AlCl3 adsorbed on Al/Sc-terminated Al3Sc(111) precovered with 5.2 I per nm², 1.16 nm² cell by r2SCAN+rVV10//rev-vdW-DF2 (remark: the same calculation in rev-vdW-DF2 missed its lab check on clean surfaces) → energy of adsorption (negative = exothermic) -1.04 eV
adsorbed SiH2Cl2 on the mixed Co/Si-terminated (100) surface of CoSi with an ethylcyclopentadienyl (EtCp) precoverage of 1.9 per nm², 1.56 nm² cell by r2SCAN+rVV10//rev-vdW-DF2 (remark: the same calculation in rev-vdW-DF2 missed its lab check on clean surfaces; it may split as it lands; the slab's lower magnetic state isn't used) → energy of adsorption (negative = exothermic) -1.97 eV
C2H2 adsorbed on (110)-oriented, Al/Co-terminated CoAl after prior adsorption of 4.4 AlCl per nm², 0.91 nm² cell by optB88-vdW//rev-vdW-DF2 (remark: the same calculation in rev-vdW-DF2 missed its lab check on clean surfaces) → energy of adsorption (negative = exothermic) -2.92 eV, adsorption energy difference from the bare surface (positive if weaker) -0.02 eV
Ni(Me-amd)2 adsorbed on Ni/Si-terminated NiSi(111) precovered with 3.9 I per nm², 1.54 nm² cell, Me-amd: N,N'-dimethylacetamidinate by r2SCAN+rVV10//rev-vdW-DF2 (remark: the same calculation in rev-vdW-DF2 missed its lab check on clean surfaces; the surface itself rearranges; the layer rearranges into a higher form than its reference, and a lower one may exist; an adsorbed state may be short-lived; it may split as it lands) → energy of adsorption (negative = exothermic) -3.96 eV, adsorption energy difference from the bare surface (positive if weaker) 1.37 eV
CH3CH(CH3)OH adsorbed on Ru(0001) with a precoverage of 9.8 CO nm⁻², 1.02 nm² cell by RPBE//rev-vdW-DF2 (remark: the same calculation in rev-vdW-DF2 missed its lab check on clean surfaces) → energy of adsorption (negative = exothermic) 0.50 eV, adsorption energy difference from the bare surface (positive if weaker) 0.52 eV
SiMe4 adsorbed on aminated monoclinic HfO2(001), with 3.8 bridging NH2 and 3.8 bridging OH per nm², coverage 0.95 per nm², intact by ωB97M-V//r2SCAN+rVV10 (remark: not checked against measurements; the surface is metastable, as it has a lower form) → adsorption energy, defined as E(adsorbate/surface) − E(surface) − E(free adsorbate) -0.55 eV
hexafluoroacetylacetone (enol) adsorbed on fluorinated bixbyite In2O3(111), with 3.4 bridging F per nm², coverage 0.56 per nm², intact by r2SCAN+rVV10 (remark: not checked against measurements; at best metastable, as a reacted form is lower in r2SCAN+rVV10; a bond of the surface opens) → adsorption energy, defined as E(adsorbate/surface) − E(surface) − E(free adsorbate) -1.57 eV
SiCl4 on Si-terminated TaSi2(10-12) with 3.9 preadsorbed N(CH3)2 per nm², 1.53 nm² cell by r2SCAN+rVV10//rev-vdW-DF2 (remark: the same calculation in rev-vdW-DF2 missed its lab check on clean surfaces) → energy of adsorption (negative = exothermic) -0.43 eV, adsorption energy difference from the bare surface (positive if weaker) -0.01 eV
atomic Cl adsorbed on Si-terminated Mo3Si(110) precovered with 5.9 I per nm², 1.35 nm² cell by r2SCAN+rVV10//rev-vdW-DF2 (remark: the same calculation in rev-vdW-DF2 missed its lab check on clean surfaces) → energy of adsorption (negative = exothermic) -2.45 eV, adsorption energy difference from the bare surface (positive if weaker) 0.90 eV
TaI5 on Al-terminated Al3Ta(110) with 7.2 preadsorbed CH3 per nm², 1.4 nm² cell by optB88-vdW//rev-vdW-DF2 (remark: the same calculation in rev-vdW-DF2 missed its lab check on clean surfaces; the layer has a lower arrangement that the search missed) → energy of adsorption (negative = exothermic) -0.78 eV
N2H4 adsorbed on the Ir(111) surface with 1.9 preadsorbed acetylacetonate ligands per nm², 1.61 nm² cell, acac: acetylacetonate by RPBE//rev-vdW-DF2 (remark: the same calculation in rev-vdW-DF2 missed its lab check on clean surfaces) → energy of adsorption (negative = exothermic) -0.76 eV
RhCp(CO)2 adsorbed on Rh(100) by RPBE//rev-vdW-DF2 (remark: the same calculation in rev-vdW-DF2 missed its lab check; an adsorbate's ring lies on the surface, and has nearly left its metal) → energy of adsorption (negative = exothermic) -1.67 eV, E_form using solid Rh and CH4, H2O and H2 gases as references 8.92 eV
SiH4 adsorbed on Si-terminated MnP-type RhSi(011) (axes b < a < c) precovered with 15.2 Si per nm², 1.58 nm² cell by optB88-vdW//rev-vdW-DF2 (remark: the same calculation in rev-vdW-DF2 missed its lab check on clean surfaces) → energy of adsorption (negative = exothermic) -0.35 eV
adsorbed O2 on clean ZrN(100), coverage 0.73 per nm², intact by vdW-DF2 (remark: the same calculation in r2SCAN+rVV10 missed its lab check) → adsorption energy, defined as E(adsorbate/surface) − E(surface) − E(free adsorbate) -4.27 eV
SiHCl3 adsorbed on hydroxylated wurtzite ZnO(0001), with 5.6 bridging OH per nm², coverage 0.92 per nm², intact by rev-vdW-DF2//r2SCAN+rVV10 (remark: not checked against measurements; the slab has an unscreened polarization field; at best metastable, as a reacted form is lower in r2SCAN+rVV10; a bond of the surface opens) → adsorption energy, defined as E(adsorbate/surface) − E(surface) − E(free adsorbate) -1.52 eV
SiH3Cl adsorbed on Si-terminated PtSi(011) (axes b < a < c) precovered with 3.8 CH3 per nm², 1.58 nm² cell by RPBE//rev-vdW-DF2 (remark: the same calculation in rev-vdW-DF2 missed its lab check on clean surfaces) → energy of adsorption (negative = exothermic) 0.22 eV, adsorption energy difference from the bare surface (positive if weaker) 0.03 eV
methanol adsorbed on clean Ni(100), coverage 1.04 per nm², intact by r2SCAN+rVV10 (remark: this method missed its lab check) → adsorption energy, defined as E(adsorbate/surface) − E(surface) − E(free adsorbate) -1.03 eV
Al(C2H5)3 adsorbed on (110)-oriented, Al/Rh-terminated RhAl after prior adsorption of 3.0 PF3 per nm², 1.01 nm² cell by RPBE//rev-vdW-DF2 (remark: the same calculation in rev-vdW-DF2 missed its lab check on clean surfaces; a bond is so stretched that an adsorbate may be little more than its pieces; the layer rearranges into a higher form than its reference, and a lower one may exist; an adsorbed state may be short-lived; it may split as it lands) → energy of adsorption (negative = exothermic) 1.34 eV, adsorption energy difference from the bare surface (positive if weaker) 1.50 eV
AlEt3 adsorbed on α-cristobalite SiO2(101) with 4.9 F per nm², coverage 0.61 per nm², intact by rev-vdW-DF2//r2SCAN+rVV10 (remark: not checked against measurements; counts from the monomer, though the vapour can be largely dimers) → adsorption energy, defined as E(adsorbate/surface) − E(surface) − E(free adsorbate) -0.56 eV
SiH2Cl2* on Si-terminated tetragonal WSi2(112) with Cl* preadsorbed at 8.0 nm⁻², 1.24 nm² cell by rev-vdW-DF2 (remark: this method missed its lab check on clean surfaces; the surface itself rearranges; the layer rearranges into a lower form than its reference; the layer has a lower arrangement that the search missed; may include a further rebuilding of the surface) → energy of adsorption (negative = exothermic) -0.33 eV, adsorption energy difference from the bare surface (positive if weaker) 0.05 eV
CF3C(OH)=CHC(O)CF3 adsorbed on the bare Ti(0001) surface, coverage 0.84 per nm², intact by rev-vdW-DF2 (remark: the same calculation in r2SCAN+rVV10 missed its lab check; the program warned about an electronic state; at best metastable, as a reacted form is lower in r2SCAN+rVV10) → adsorption energy, defined as E(adsorbate/surface) − E(surface) − E(free adsorbate) -5.41 eV
adsorbed MoO2Cl2 on a hydroxylated monoclinic ZrO2(-111) slab with 2.3 terminal OH, 2.3 bridging OH and 2.3 H2O per square nanometre, coverage 0.75 per nm², intact by ωB97M-V//r2SCAN+rVV10 (remark: not checked against measurements; a bond of the surface opens) → adsorption energy, defined as E(adsorbate/surface) − E(surface) − E(free adsorbate) -2.31 eV
MoBr4 adsorbed on Mo(110) precovered with 10.7 H per nm², 1.12 nm² cell by optB88-vdW//rev-vdW-DF2 (remark: the same calculation in rev-vdW-DF2 missed its lab check on clean surfaces; it may split as it lands) → energy of adsorption (negative = exothermic) -4.84 eV
TiCl4 coadsorbed with a pre-existing N(CH3)2 adlayer (3.7 per nm²) on Si-terminated C54-TiSi2(111), 1.36 nm² cell by optB88-vdW//rev-vdW-DF2 (remark: the same calculation in rev-vdW-DF2 missed its lab check on clean surfaces) → energy of adsorption (negative = exothermic) -0.87 eV
Zr(NEtMe)4 adsorbed on Ge(100)-(2×1), with one H on each dimer atom, coverage 0.39 per nm², intact by r2SCAN+rVV10 (remark: not checked against measurements) → adsorption energy, defined as E(adsorbate/surface) − E(surface) − E(free adsorbate) -0.74 eV
cyclo[CH2CH2CH2CH2CH2CH2CHCH] on Al/Cu-terminated (001)-oriented η2-CuAl (axes chosen so that b < c < a) by optB88-vdW//rev-vdW-DF2 (remark: the same calculation in rev-vdW-DF2 missed its lab check) → energy of adsorption (negative = exothermic) -1.53 eV, formation energy with CH4(g) and H2(g) as reference states 5.29 eV
SiH2(NEt2)2 adsorbed on a free monolayer of WSe2, coverage 0.66 per nm², intact by rev-vdW-DF2//r2SCAN+rVV10 (remark: not checked against measurements) → adsorption energy, defined as E(adsorbate/surface) − E(surface) − E(free adsorbate) -0.61 eV
Hf(NMe2)4 adsorbed on fluorinated rutile SnO2(110), with 4.7 terminal F and 4.7 bridging F per nm², coverage 0.78 per nm², intact by rev-vdW-DF2//r2SCAN+rVV10 (remark: not checked against measurements; a lower structure may have been missed; depends on the slab's thickness; at best metastable, as a reacted form is lower in r2SCAN+rVV10) → adsorption energy, defined as E(adsorbate/surface) − E(surface) − E(free adsorbate) -3.20 eV
hexafluoroacetylacetone (enol) adsorbed on fluorinated rutile TiO2(110), with 5.2 terminal F and 5.2 bridging F per nm², coverage 0.87 per nm², intact by r2SCAN+rVV10 (remark: not checked against measurements; depends on the slab's thickness; the surface is metastable, as it has a lower form) → adsorption energy, defined as E(adsorbate/surface) − E(surface) − E(free adsorbate) -0.60 eV
Al(C2H5)3 adsorbed on Al/Ni-terminated NiAl(110) precovered with 1.2 iPr-amd per nm², 1.64 nm² cell, iPr-amd: N,N'-diisopropylacetamidinate by r2SCAN+rVV10//rev-vdW-DF2 (remark: the same calculation in rev-vdW-DF2 missed its lab check on clean surfaces; the layer rearranges into a higher form than its reference, and a lower one may exist) → energy of adsorption (negative = exothermic) -0.90 eV
MeOH adsorbed on bare α-Al2O3(1-102), coverage 0.82 per nm², intact by RPBE-D3//r2SCAN+rVV10 → adsorption energy, defined as E(adsorbate/surface) − E(surface) − E(free adsorbate) -1.56 eV
SiH2Cl2 adsorbed on Si-terminated CoSi2(111) precovered with 5.4 Co per nm², 1.12 nm² cell by r2SCAN+rVV10//rev-vdW-DF2 (remark: the same calculation in rev-vdW-DF2 missed its lab check on clean surfaces; may include the slab's own magnetism; an adsorbed state may be short-lived; it may split as it lands) → energy of adsorption (negative = exothermic) -2.47 eV